DFT results

compound; space group; system; theory; remark; result
the transition state of the gas-phase protolysis RuOF4 + CH3CH(CH3)OH → RuO(CH3CH(CH3)O)F3 + HF; -; singlet path; ωB97X-D3(BJ); -; "bond-breaking Ru···F distance 2.14 Å; MBO of the breaking Ru–F bond 0.47; bond-breaking H···O distance 1.17 Å; MBO of the breaking H–O bond 0.51; bond-forming Ru···O distance 2.00 Å; forming-bond Ru-O Mayer BO 0.66"
β-Si3N4(10-10) with NH2 and NH coverages of 4.5 and 4.5 nm⁻²; -; "band of the scissor of NH2 bonded to Hf and Si (mixed with the scissor of NH2 bonded to Si; one mode per cell) at the reacting site after the step N-H* + HfCl4 → N-HfCl3* + HCl, 1.3 nm² cell"; r²SCAN+rVV10; "such values missed their lab check in r2SCAN+rVV10; the product may have lower forms"; "harm. freq. 1601 1/cm; harmonic wavenumber with deuterium substituted for hydrogen 1179 1/cm"
monoclinic zirconium dioxide; P2_1/c, No. 14; Pd(Zr), net spin 1 μB at charge -1 and 0 μB at charge -2, in a metastable form at charge -1; hybrid DFT (HSE06); "the carrier changes its orbital on the way; the host also self-traps holes; such barriers missed their lab check, and real ones can be far lower"; Marcus barrier for hole capture in charge state -2 0.09 eV
3C-silicon carbide; F-43m, No. 216; N(C)-Va(Si) complex, in its lowest form at each charge; hybrid DFT (HSE06); "the spin is unsure; not checked against measurements"; "acceptor ionization energy (0/1−) 1.58 eV; ∂(ε(0/-1) − E_VBM)/∂P -6 meV/GPa; pressure coefficient of the depth of the (0/-1) charge transition level below the conduction band edge 4 meV/GPa"
rhodium metal (Rh); Fm-3m, No. 225; Mg randomly substituted for Rh, 12.0 per 100 lattice sites, atoms at rest, averaged over directions; PBEsol + Kubo-Greenwood; -; "ρ0 40.3 μΩ cm; residual resistivity per unit defect concentration 3.4 μΩ cm per % of sites"
zinc-blende indium(III) phosphide; F-43m, No. 216; N(P)-P(In) complex, charge 0, C3v symmetry, local vibrational mode: the 3rd highest of 7 found about its light atoms; RPBE at r²SCAN's lattice; further local modes may be missing; harmonic vibrational frequency (64-site supercell, single k-point) 362 1/cm
In-Zn-O in the amorphous phase (In:Zn at. ratio 5:1); -; "In atom (with a share of the trapped electrons; neighbours O at 2.10, 2.13, 2.17 and 2.22 Å; nearest metal Zn at 2.98 Å; 1.97 Å from the defect) at an O vacancy (charge 0; the missing O was bonded to 3 In and 1 Zn; nearest metals In at 2.0 Å, In at 2.2 Å, In at 2.5 Å, Zn at 3.3 Å and In at 3.5 Å)"; DFT (r2SCAN); "not checked against measurements; a learned potential made the glass; it may ionize in a larger cell; with the core hole its sign may differ"; "initial-state In 1s core-level shift (CLS) from the mean In binding energy in the defect-free film 0.33 eV; initial-state In 1s core-level binding energy shift relative to the same atom in the defect-free structure 0.33 eV"
threefold-coordinated As with a dangling bond (bonded to one Al, one Ga and one In) near the interface of Al2O3 on As-terminated (001) In0.5Ga0.5As; -; 1.0 Å into the In0.5Ga0.5As from interface 2, the lower As-terminated (001) face of In0.5Ga0.5As against Al2O3, total charge -1, reaction: As-H → bare As + H in a nearby bond; HSE06 + transition-state theory with a kT/h prefactor; "one path at one site in one model; the bonds that change differ from those named; not checked against measurements"; "log10 of the zero-point-energy-corrected forward reaction frequency in Hz (s⁻¹) at 125 °C 1.6; log10 of the zero-point-energy-corrected forward reaction frequency in Hz (s⁻¹) at 400 °C 6.4; log10(k_rev/s⁻¹) with zero-point energy correction at 125 °C 2.5; log10(k_rev/s⁻¹) with zero-point energy correction at 400 °C 7.0"